Calculated properties

[r2SCAN+rVV10] Cs₃I₅Mg (I4/mcm): bulk elastic modulus = 11 GPa